optB88-vdW//rev-vdW-DF2 gives Ru(0001) with adsorbed CH3NC(CH3)NC (remark: the same calculation in rev-vdW-DF2 missed its lab check) a ΔE_f (vs. CH4(g), NH3(g), H2(g)) of 3.65 eV.
rev-vdW-DF2 predicts that cyclo-C(C)CHCHCHCH adsorbed on Ir(111) (remark: this method missed its lab check) has a formation energy with CH4(g) and H2(g) as reference states of 5.72 eV.
optB88-vdW//rev-vdW-DF2 predicts that CH2CCH* on the N-terminated ε-TaN(10-11) surface (remark: the same calculation in rev-vdW-DF2 missed its lab check) has a formation energy with CH4(g) and H2(g) as reference states of 1.40 eV.
optB88-vdW//rev-vdW-DF2 gives O-precovered Mo(110) (10.7 O per nm²) with adsorbed MoCl (periodic surface cell of 1.12 square nanometres) (remark: the same calculation in rev-vdW-DF2 missed its lab check on clean surfaces; the layer rearranges into a higher form than its reference, and a lower one may exist; the layer has a lower arrangement that the search missed) a formation energy referenced to solid Mo and gas-phase HCl and H2 of -0.14 eV and an adsorption energy penalty vs. the clean surface (positive = weaker binding) of 0.72 eV.
HISS predicts that interstitial Cl in amorphous In-Ga oxide (In:Ga = 1:1) (mean over sites, Fermi level at the conduction band minimum, against ½Cl2) (remark: a learned potential made the glass; not checked against measurements) has a formation energy in charge state -1 of -0.89 eV.
RPBE//rev-vdW-DF2 gives CHCHCCH on (110)-oriented tetragonal MoSi2 with a mixed Mo/Si terminating layer (remark: the same calculation in rev-vdW-DF2 missed its lab check) a formation energy with CH4(g) and H2(g) as reference states of 5.34 eV.
rev-vdW-DF2 gives adsorbed CH3CH2CHCH on the Si-terminated (011) facet of PtSi (axes chosen so that b < a < c) (remark: this method missed its lab check) a formation energy with CH4(g) and H2(g) as reference states of 2.59 eV.
rev-vdW-DF2 predicts that EtCp adsorbed on Al-terminated RuAl(100) (remark: this method missed its lab check) has a formation energy with CH4(g) and H2(g) as reference states of 5.76 eV.
DD-PBE0 gives the F_O defect in amorphous InGaZnO4 (E_F = E_C, referenced to ½F2 and ½O2, O site with neighbors Zn (1.92 Å), Zn (1.95 Å), In (2.09 Å) and Zn (2.22 Å) in the pristine host) (remark: a learned potential made the glass; not checked against measurements; one site in one model) a formation energy in charge state +1 of -0.72 eV.
rev-vdW-DF2 predicts that CHC adsorbed on the Mo/N-terminated (001) surface of β-Mo2N (remark: this method missed its lab check) has a formation energy with CH4(g) and H2(g) as reference states of 2.06 eV.
RPBE//rev-vdW-DF2 predicts that Al(C2H5)Cp adsorbed on Al-terminated Al3Ti(110) (remark: the same calculation in rev-vdW-DF2 missed its lab check) has a formation energy referenced to solid Al and gas-phase CH4 and H2 of 7.90 eV.
optB88-vdW//rev-vdW-DF2 predicts that CHCHCHC adsorbed on the (110) facet of Mo3Si with Si as the terminating layer (remark: the same calculation in rev-vdW-DF2 missed its lab check) has a formation energy with CH4(g) and H2(g) as reference states of 4.36 eV.
DD-PBE0 gives interstitial O2 in amorphous In-Zn-O (In:Zn = 1:2) (at a site beside a void where it rests at charge 0 as a triplet O2 molecule, with O bonded to In at 2.38 Å, and O bonded to In at 2.57 Å, Fermi level at the conduction band minimum, against O2 gas) (remark: a learned potential made the glass; not checked against measurements, and a related check on crystals missed; without dispersion; one site in one model) a formation energy in charge state 0 of 1.45 eV, a formation energy in charge state -1 of 0.21 eV and a formation energy in charge state -2 of -0.07 eV.
r²SCAN+rVV10//rev-vdW-DF2 gives Co(0001) with adsorbed CH3C(O)NCH (remark: the same calculation in rev-vdW-DF2 missed its lab check) a formation energy ΔE_f with respect to gaseous CH4, NH3, H2O and H2 of 3.77 eV.
HISS predicts that a Si vacancy near the SiO2/Si(001) interface (model 3) (in Si, 3.3 Å from interface 2, site coordinated by 4 Si, E_F at the Si VBM, chemical potential referenced to Si) (remark: one site in one model; a nearby site is lower; a lower state of another sort isn't counted; the defect moves or rebonds away from this site; not checked against measurements) has a defect formation energy in charge state -2 of 6.21 eV.
DD-PBE0 gives the N_O defect in a-In-Ga-Zn-O with a cation ratio of In:Ga:Zn = 1:4:1 (at an O site with original Ga–O bond lengths of 1.80, 1.81 and 2.03 Å, E_F at the CBM, referenced to ½N2 and ½O2) (remark: a learned potential made the glass; not checked against measurements, and a related check on crystals missed; a single hole may be bound too weakly; one site in one model) a formation energy in charge state 0 of 4.72 eV.